Simulation summary

KAgCd in Imma by r2SCAN → r2SCAN product λ⟨ω²⟩ of EPC constant and mean square phonon frequency 20 meV², logarithmic average phonon frequency ω_log in r2SCAN 6.6 meV
CuV2(PO4)3 in R-3c by r2SCAN+U → largest local moment 0.88 μ_B, saturation magnetisation μ_0M_s 0.00 T, ferromagnetic stabilization energy relative to the lowest competing magnetic order -2 meV per magnetic atom
CaHf3O in Cmcm by Ziman's formula (on r2SCAN's electron-phonon coupling, with PBEsol's spin-orbit correction) → phonon-limited (1/ρ)(dρ/dT) at T = 300 K 0.363 % per K
BaSb3 in C2/m by optB86b-vdW → volume 34.3 Å^3/atom